DFT results

CuPd2Ta [I4/mmm] was studied in r2SCAN-L (remark: doubtful: it includes the strain energy of another functional's geometry), where its formation energy equals -0.27 eV atom⁻¹.

Au2MgBa [R-3m] was studied in PBEsol, where its formation energy equals -0.64 eV atom⁻¹.

Within PBEsol, the (11-20) surface of InAl3As3Sb [R3m] (8.4 Å film) is found to have an ionization energy of 5.09 eV.

Within PBEsol, Ba2CN2Br2 [C2/m] is found to have a Hill-averaged shear modulus GH of 11.10 GPa, an isotropic Young's modulus in the Voigt–Reuss–Hill (VRH) scheme of 30.25 GPa, a νH of 0.363, an isotropic aggregate VP of 3.433 km/s, a vt (polycrystal) of 1.594 km/s and an elastic Debye temperature θD of 180.9 K.

lithium thiogallate [I-42d] was studied in PBEsol, where its median of the energy distribution of optical transitions equals 6.184 eV.

A Fe-for-Al substitution in tetracalcium trialuminate [I-43m] (1 in 12) was studied in r2SCAN, where its total spin moment ms of the cell equals 5 μB and its maximum local spin moment equals 3.862 μB.

A sheet of WMoS2Se2 [C2/m] (3 layers) was studied in SevenNet-l3i5+D3(BJ) (machine-learned potential), where its cleavage energy Ecl equals 0.57 J m-2.

Sn2Au3Ge2 [C2/m] was studied in r2SCAN, where its mean atomic volume equals 21.9 Å^3/atom.

the Mo8W2Ta(110) surface [C2/m] (8.3 Å film) was studied in r2SCAN, where its work function Φ equals 4.12 eV.

A sheet of WSnS4 [C2/m] (2 layers) was studied in rev-vdW-DF2, where its DOS near EF (about ±0.2 eV) equals 0.345 states/eV per atom.

YSc6InSiN7 [P1] (far pair) was studied in PBEsol, where its computed HOMO-LUMO energy gap ΔEHL equals 0.000 eV.

Within N12, the Ga2Ru2La2C(100) surface [C2/m] (12.9 Å film) is found to have a work function Φ of 3.33 eV.

Within WC, MnCu6O8 [I4/mmm] is found to have a DOS near EF (about ±0.4 eV) of 0.412 states/eV per atom, a near-EF spin polarization of 13.38 % and a maximum local spin moment of 3.625 μB.

A neutral Te vacancy (site 3 of 3) in W3NbSe5Te3 [Cm] (24-atom cell, from the pure elements) was studied in r2SCAN+rVV10, where its defect formation energy equals 2.62 eV.

Within r2SCAN, a Se-for-As substitution (site 1 of 2) in Al5P2As3 [C2] (16.7% Se) is found to have an a-axis lattice constant of 12.48 angstrom, a lattice parameter b of 5.597 angstrom, a length of lattice vector c of 8.830 angstrom, an average distance from the dopant site to its 4 nearest neighbors of 2.541 angstrom and a relative change in volume per atom of -0.375 %.

Within TM, a neutral P vacancy (site 4 of 4) in Al3Ga5N4P4 [Pm] (32-atom cell, from the pure elements) (remark: doubtful: it includes the strain energy of another functional's geometry) is found to have a defect formation energy of 1.71 eV.

Within PBEsol, Ti2GeO6 [P42/mnm] is found to have a hole effective mass (harmonic mean over directions) of 1.819 m_0.

Within vdW-DF3-opt2, N substituting for B in alpha-MoB2 [P6/mmm] (12.5% N) is found to have a DOS near EF (about ±0.4 eV) of 0.353 states/eV per atom.

Within SCAN, the HgCd2SSe2(100) surface [I-4m2] (8.5 Å film) is found to have an electron affinity (EA) of 4.55 eV.

Within OFR2, a Sn-for-In substitution (site 1 of 5) in Al2In5Sb7 [Cm] (1 in 15) (remark: doubtful: it includes the strain energy of another functional's geometry) is found to have a substitution energy E_sub of 0.87 eV.

A Pd-for-Ti substitution in L12 Pt3Ti [Pm-3m] (1 in 8) was studied in HSE06, where its substitution energy E_sub equals 2.97 eV.

Within HSE06, the Hg3CdTe4(11-20) surface [R3m] (4.6 Å film) is found to have a computed electronic band gap of 2.11 eV.

Within HSE06, FeRuSrO6 [P312] is found to have a mean atomic volume of 13.0 Å^3/atom.

MoTa2N3 [P-62m] was studied in PBEsol, where its DOS near EF (about ±0.2 eV) equals 0.657 states/eV per atom, its Hill-averaged shear modulus GH equals 142.9 GPa, its isotropic Young's modulus in the Voigt–Reuss–Hill (VRH) scheme equals 375.1 GPa, its elastic tensor component C11 equals 483.9 GPa, its elastic tensor component C12 equals 273.9 GPa and its elastic tensor component C13 equals 210.8 GPa.

Within HSE06, the dihafnium silicide(10-10) surface [P-62m] (6.3 Å film) (remark: doubtful: it includes the strain energy of another functional's geometry) is found to have a γ_surf of 2.39 J m-2.

A neutral Al-on-Ir antisite in Ir2RhAl3 [P4/mmm] (24-atom cell) was studied in r2SCAN+SOC, where its DOS near EF (about ±0.4 eV) equals 0.304 states/eV per atom.

Pd substituting for Ni (next to 4 Co and 4 Ni) in Y2Co5Ni5 [Pmmm] (1 in 10) was studied in PBEsol, where its substitution energy E_sub equals -0.20 eV.

A neutral Ta-on-Mo antisite in TaTiMo2Al12 [I4/mmm] (32-atom cell) was studied in r2SCAN, where its DOS near EF (about ±0.4 eV) equals 0.253 states/eV per atom.

A Se-for-N substitution in Z phase (CrNbN) (1 in 8) was studied in vdW-DF3-opt1, where its DOS near EF (about ±0.4 eV) equals 0.454 states/eV per atom.

A Pt-for-Ge substitution in stannite ZnCu2GeTe4 (1 in 4) was studied in PBEsol (remark: doubtful: it includes the strain energy of another functional's geometry), where its substitution energy E_sub equals 0.66 eV.

Within MS-PBEl, the Ga3RuY3Ge2(10-10) surface [P-62m] (17.9 Å film) (remark: doubtful: it includes the strain energy of another functional's geometry) is found to have a γ_surf of 1.23 J m-2.

In2Nb5 [C2/m] was studied in MACE-MPA-0 (machine-learned potential), where its minimum optical phonon frequency ω_min at the Γ point (imaginary modes negative) equals 73.35 cm⁻¹.